Simulation summary

Calculations on tetragonal Y2Te5 (P4/nmm) (elements: metals) with r2SCAN meta-GGA yield an energy of the cheapest swap of two unlike atoms of 2.19 eV. Calculations on FeB-type TiB with r²SCAN+rVV10 yield a formation energy of -0.91 eV per atom. When it is measured, the formation enthalpy is -38.3 kcal/mol (298 K, high-temperature equilibrium).